Calculated properties

## TiPtCuZn (F-43m)
r²SCAN results
reflectance at 450 nm: 41 %
reflectance at 550 nm: 52 %
reflectance at 633 nm: 54 %
reflectance at 650 nm: 56 %

## Y2PdAu (P4/mmm)
r²SCAN results
reflectance at 450 nm: 26 %
reflectance at 550 nm: 45 %
reflectance at 633 nm: 48 %
reflectance at 650 nm: 51 %

## Hf6MnIr5 (Immm)
r²SCAN results
reflectance at 450 nm: 43 %
reflectance at 550 nm: 45 %
reflectance at 633 nm: 51 %
reflectance at 650 nm: 52 %

## SrIr2In3 (Cmcm)
r²SCAN results
reflectance at 450 nm: 40 %
reflectance at 550 nm: 43 %
reflectance at 633 nm: 51 %
reflectance at 650 nm: 52 %

## Sc3CoGa5 (P-62m)
r²SCAN results
reflectance at 450 nm: 49 %
reflectance at 550 nm: 54 %
reflectance at 633 nm: 56 %
reflectance at 650 nm: 55 %

## Ba8RhAu2Ga (Cmmm)
r²SCAN results
reflectance at 450 nm: 44 %
reflectance at 550 nm: 57 %
reflectance at 633 nm: 60 %
reflectance at 650 nm: 59 %

## WPd6Ag (P4/mmm)
r²SCAN results
reflectance at 450 nm: 65 %
reflectance at 550 nm: 68 %
reflectance at 633 nm: 67 %
reflectance at 650 nm: 68 %

## Sr2AgAu3Bi4 (P-4m2)
r2SCAN+rVV10 results
reflectance at 450 nm: 47 %
reflectance at 550 nm: 49 %
reflectance at 633 nm: 51 %
reflectance at 650 nm: 51 %